DFT results

With DFT-r2SCAN, we obtain for a Sc atom occupying a Ta lattice site in TaTiSi4 [F222, No. 22] (25% Sc doping) a lattice constant a of 4.833 Å, a b of 8.320 Å, a cell parameter along the c axis of 8.611 Å, an average nearest-neighbor distance at the 10-coordinate dopant site of 2.730 Å and a relative variation of the volume per atom of 1.474 %.